Computed values

Ti2W10Al3Cu (Fmm2); EAM (force field); ΔE_mix vs. P-4m2 TiW5Al2 and P-4m2 TiW5Cu2 -2.389 meV per atom